crystal	case	theory	remark	result
one H sitting in an O vacancy of amorphous In-Zn oxide having In:Zn = 5:1	site mean	DD-PBE0	a learned potential made the glass; not checked against measurements; in r2SCAN it would probably ionise first at some sites	lowest elementary-step barrier for H leaving a metal to become a hydroxyl, charge +1 1.16 eV
interstitial hydrogen in low-density amorphous InGaZnO4 (5.53 g/cm³)	average over 4 sites with 1 In and 1 Ga in the first cation shell of the hydroxyl O	HSE06 hybrid DFT	a learned potential made the glass; not checked against measurements	lowest single-hop barrier for proton transfer to another O, charge +1 0.70 eV
interstitial hydrogen in amorphous indium zinc oxide (In:Zn = 1:1)	site mean	HSE06 hybrid DFT	a learned potential made the glass; not checked against measurements; in r2SCAN it would probably ionise first at some sites; a larger cell would probably lower r2SCAN's barrier at some sites	lowest elementary-step migration energy of metal-bound H to another metal, charge -1 0.81 eV
missing oxygen atom in amorphous Ga-Zn oxide with an Ga-to-Zn atomic ratio of 1:1	site mean	HISS	a learned potential made the glass; not checked against measurements; in r2SCAN it would probably ionise first at most sites; a larger cell would probably lower r2SCAN's barrier at some sites	minimum single-hop barrier for vacancy migration, q = 0 2.02 eV
amorphous In-Zn-O (In:Zn = 1:5) containing one interstitial H2 molecule	mean over sites beside voids	DD-PBE0	a learned potential made the glass; not checked against measurements	lowest one-step dissociation barrier of H2 to M–H and O–H (charge 0) 0.47 eV; smallest site-to-site hopping barrier of H2 (one hop, charge 0) 0.69 eV
amorphous Ga-Zn-O (Ga:Zn = 2:1) containing one interstitial H2 molecule	mean over sites beside voids	r2SCAN meta-GGA	a learned potential made the glass; not checked against measurements	smallest site-to-site hopping barrier of H2 (one hop, charge 0) 0.79 eV; lowest one-step dissociation barrier of H2 to M–H and O–H (charge 0) 0.75 eV
single hydrogen atom at an oxygen vacancy site in amorphous In-Ga-Zn oxide, cation ratio In:Ga:Zn = 2:1:3	site mean	r2SCAN meta-GGA	a learned potential made the glass; not checked against measurements; in r2SCAN it would probably ionise first at some sites	lowest elementary-step migration energy of metal-bound H to another metal, charge +1 1.69 eV; lowest elementary-step barrier for H leaving a metal to become a hydroxyl, charge +1 1.22 eV
single hydrogen atom at an oxygen vacancy site in amorphous In-Ga-Zn oxide, cation ratio In:Ga:Zn = 1:1:2	mean over the 4 sites having 2 In and 2 Zn as neighbours	HSE06 hybrid DFT	a learned potential made the glass; not checked against measurements	lowest elementary-step barrier for H leaving a metal to become a hydroxyl, charge +1 1.29 eV
hydrogen interstitial defect in amorphous In-Ga-Zn oxide of metal composition In:Ga:Zn = 2:1:2	site mean	HSE06 (relaxed in HSE06)	a learned potential made the glass; not checked against measurements; only 4 of 28 sites gave a value; in r2SCAN it would probably ionise first at some sites; a larger cell would probably lower r2SCAN's barrier at most sites	lowest elementary-step barrier for H leaving a metal to become a hydroxyl, charge -1 1.59 eV
interstitial H in amorphous In-Ga oxide (In:Ga = 1:5)	mean over sites	HSE06 hybrid DFT	a learned potential made the glass; not checked against measurements; in r2SCAN it would probably ionise first at some sites	lowest elementary-step migration energy of metal-bound H to another metal, charge -1 0.81 eV
interstitial H in amorphous Ga-Zn oxide (Ga:Zn = 1:2)	mean over 8 sites with 3 Zn around the hydroxyl's O	HSE06 hybrid DFT	a learned potential made the glass; not checked against measurements	lowest single-hop barrier for proton transfer to another O, charge +1 0.60 eV
interstitial hydrogen in amorphous indium zinc oxide (In:Zn = 2:1)	mean over the 7 sites having 1 In and 1 Zn as neighbours	HSE06 hybrid DFT	a learned potential made the glass; not checked against measurements; in r2SCAN it would probably ionise first at some sites; a larger cell would probably lower r2SCAN's barrier at some sites	lowest elementary-step migration energy of metal-bound H to another metal, charge -1 0.86 eV
an O vacancy in amorphous In-Zn oxide (In:Zn = 1:3)	mean over sites	HSE06 (relaxed in HSE06)	a learned potential made the glass; not checked against measurements	minimum single-hop barrier for vacancy migration, q = +2 0.58 eV
an O vacancy holding two H in amorphous In-Ga-Zn oxide (In:Ga:Zn = 2:3:1)	mean over sites	HSE06 hybrid DFT	a learned potential made the glass; not checked against measurements; in r2SCAN it would probably ionise first at some sites	lowest elementary-step migration energy of metal-bound H to another metal, charge 0 1.02 eV
interstitial H in amorphous In-Ga oxide (In:Ga = 1:1)	mean over sites	DD-PBE0	a learned potential made the glass; not checked against measurements; in r2SCAN it would probably ionise first at some sites	lowest elementary-step migration energy of metal-bound H to another metal, charge -1 0.85 eV
H2_i molecule in a-In-Ga-Zn-O at an In:Ga:Zn atomic ratio of 1:4:1	mean over sites beside voids	HSE06 hybrid DFT	a learned potential made the glass; not checked against measurements	smallest site-to-site hopping barrier of H2 (one hop, charge 0) 1.12 eV; lowest one-step dissociation barrier of H2 to M–H and O–H (charge 0) 0.79 eV